Compound	Symmetry	Theory	Highest optical phonon frequency for q → 0 including the nonanalytic term [1/cm]	Static birefringence Δn(0)
YMoO3	Pnma	r2SCAN+U, with HSE06's ε∞	688	0.897